DFT results

Formula  Symmetry  Functional  Result
Sr3Ag2Zn4Ge6  I4/mmm  DFT (r2SCAN)  enthalpy of formation -0.41 eV/atom
CaGeB2O6  R-3  DFT (PBE)  atomic volume 10.4 A^3/atom
Sr3FeMoO7  I4mm  DFT (r2SCAN)  density ρ 5.45 g/cc; formation energy ΔEcp relative to the most competing phases 25 meV per atom; cohesive energy Ec 5.60 eV/atom; total density of states (TDOS) at EF 0.26 per eV per atom
PH2Cl  Cmc21  r2SCAN+D4  enthalpy of formation -0.27 eV/atom
GaInZnS4  P3m1  r2SCAN+rVV10  atomic volume 21.5 A^3/atom
YbAg  Pm-3m  DFT (r2SCAN)  enthalpy of formation -0.34 eV/atom
HgPtC2N2  Fddd  r2SCAN+rVV10  density ρ 7.43 g/cc; formation energy ΔEcp relative to the most competing phases 604 meV per atom; cohesive energy Ec 4.75 eV/atom
Al3CuSc2  R-3m  DFT (r2SCAN)  enthalpy of formation -0.52 eV/atom